{"formula": "one oxygen atom introduced into the amorphous Ni55W45 structure", "case": "single periodic cell, highest barrier point of the easiest cell-spanning diffusion path, surrounded by Ni at 1.85 Å and three W at 2.01, 2.10, 2.25 Å, static energies without ZPE", "xc": "RPBE on rescaled r2SCAN geometries", "remark": "not checked against measurements; a cell of the glass isn't fully settled; the settled glass's own saddles weren't calculated, which makes the barrier unsure; for H in metallic glasses such barriers are mostly above the measured ones; a learned potential made the glass", "per-atom activation energy of the permeation coefficient with spin-triplet O2 gas as the reference [eV]": 0.01}
{"formula": "non-crystalline Ga-Zn oxide of metal composition Ga:Zn = 1:1", "case": "O vacancy holding one H (charge 0; as H on metal; the missing O was bonded to 3 Ga; nearest metals Ga at 1.9 Å, Ga at 2.0 Å, Ga at 2.4 Å, Zn at 2.9 Å and Zn at 3.4 Å)", "xc": "HSE", "remark": "not checked against measurements; a learned potential made the glass; it may ionize in a larger cell", "energy with respect to the mean of the two adjacent charge states (positive means this state is never stable) [eV]": 0.75}
{"formula": "AlAs", "sg": "F-43m, no. 216", "case": "shear plane (110), shear direction [1-10], remaining stresses zero", "xc": "r²SCAN", "d(Al–As) of the most stretched bond at shear strain γ = 17.5% [Å]": 2.468, "d(Al–As) of the most stretched bond at shear strain γ = 21% [Å]": 2.472, "d(Al–As) of the most stretched bond at shear strain γ = 24.5% [Å]": 2.476, "d(Al–As) of the most stretched bond at shear strain γ = 28% [Å]": 2.481, "d(Al–As) of the most stretched bond at shear strain γ = 31.5% [Å]": 2.487, "d(Al–As) of the most stretched bond at shear strain γ = 35% [Å]": 2.493}
{"formula": "aqueous Si–O hydrolysis (cluster: Si(OSiH3)2(OH)-OH, model for: SiO2, reagent: H2O, assisting species: H3PO4)", "case": "3 extra explicit H2O, [etchant] = 1 M, associative pathway", "xc": "PBE0-D3(BJ)/SMD//B3LYP-D4", "remark": "this method missed its lab check", "ΔG‡ at 25 °C (maximum rise in G from the reactants or any prior minimum) [kJ mol⁻¹]": 77.3, "log₁₀(k_TST/s⁻¹) per bond (25 °C, [etchant] = 1 M)": -0.7}